| compound | space group | functional | remark | threshold energy for direct absorption of 1 per micrometer [eV] | calculated absorption onset energy minus bandgap [eV] | threshold energy for direct absorption of 10 per micrometer [eV] | α at 589 nm (direct transitions only) [per μm] | photovoltaic efficiency limit of a 0.5 μm film from direct optical transitions [%] |
|---|---|---|---|---|---|---|---|---|
| bismuth sulphate | C2/c | r2SCAN shifted to the HSE06 gap + SOC | - | 4.90 | 0.01 | 4.99 | 0.00 | 0.0 |
| LiMnO$_4$V | Cmcm | r2SCAN+U shifted to the HSE06 gap | - | 3.63 | 0.09 | 3.69 | 0.00 | 0.8 |
| Cl$_6$PuTl$_3$ | P2$_1$/c | r2SCAN+rVV10 shifted to the HSE06 gap | - | 5.29 | 1.77 | 5.70 | 0.00 | 0.1 |
| AgF$_6$ScSr | P$\bar{3}$1c | r2SCAN shifted to the HSE06 gap | - | 6.49 | 1.24 | 6.86 | 0.00 | 0.0 |
| GaI$_3$Li | P2$_1$/m | r2SCAN+rVV10 shifted to the HSE06 gap | - | 3.31 | 0.06 | 3.47 | 0.00 | 2.1 |
| C18H18SiSn | P-1 | r2SCAN+rVV10 shifted to the HSE06 gap | - | 5.03 | 0.03 | 5.20 | 0.00 | 0.0 |
| C$_4$H$_{12}$Cl$_4$FeN | Pma2 | r2SCAN+rVV10 shifted to the HSE06 gap | - | 3.89 | 0.10 | 3.95 | 0.00 | 0.1 |
| GeHgO4Rb2 | I-4 | r2SCAN shifted to the HSE06 gap | - | 3.05 | 0.05 | 3.85 | 0.00 | 3.8 |
| barium nickel vanadate | R$\bar{3}$ | r2SCAN+U shifted to the HSE06 gap | - | 4.20 | 0.00 | 4.57 | 0.00 | 0.0 |
| H$_6$NaRb$_2$Rh | P$\bar{3}$m1 | r2SCAN shifted to the HSE06 gap | - | 4.77 | 0.30 | 5.42 | 0.00 | 0.0 |
| RbLaCdS3 | Cmcm | r2SCAN+rVV10 shifted to the HSE06 gap | - | 3.58 | 0.06 | 4.21 | 0.00 | 0.9 |
| gadolinium oxide hydroxide | P2$_1$/m | r2SCAN shifted to the HSE06 gap | - | 5.98 | 0.47 | 6.20 | 0.00 | 0.0 |
| AsO$_5$VZn | Pnma | r2SCAN shifted to the HSE06 gap | - | 3.88 | 0.77 | 4.70 | 0.00 | 0.5 |
| BaCl$_4$Zn | Pnna | r2SCAN+rVV10 shifted to the HSE06 gap | - | 6.34 | 0.07 | 6.87 | 0.00 | 0.0 |
| KNb13O33 | C2/m | r2SCAN shifted to the HSE06 gap | - | 4.24 | 1.02 | 4.43 | 0.00 | 0.0 |
| K2PbF4 | Pbam | r2SCAN shifted to the HSE06 gap | - | 5.77 | 0.68 | 5.87 | 0.00 | 0.0 |
| GaH$_5$Li$_2$ | I4$_1$/amd | r2SCAN shifted to the HSE06 gap | - | 4.79 | 0.17 | 4.99 | 0.00 | 0.0 |
| O$_2$RbSm | R$\bar{3}$m | r2SCAN shifted to the HSE06 gap | 4f levels left out | 5.04 | 0.12 | 5.40 | 0.00 | 0.0 |
| CuLi$_3$Te$_2$ | Ibam | r2SCAN shifted to the HSE06 gap | - | 2.93 | 0.28 | 3.19 | 0.00 | 4.9 |
| PON | Cc | r2SCAN shifted to the HSE06 gap | - | 7.28 | 0.57 | 7.38 | 0.00 | 0.0 |
| CHo2N2O2 | P-3m1 | r2SCAN shifted to the HSE06 gap | 4f levels left out | 6.05 | 0.84 | 6.39 | 0.00 | 0.0 |
| Cl$_8$In$_6$Mg | R$\bar{3}$ | r2SCAN+rVV10 shifted to the HSE06 gap | - | 3.12 | 0.02 | 3.15 | 0.00 | 3.3 |
| beta-SbO2 | C2/c | r2SCAN shifted to the HSE06 gap | - | 4.00 | 0.49 | 4.63 | 0.00 | 0.3 |
| rutile-type cobalt difluoride | - | r2SCAN+U shifted to the HSE06 gap | - | 6.21 | 1.20 | 7.21 | 0.00 | 0.0 |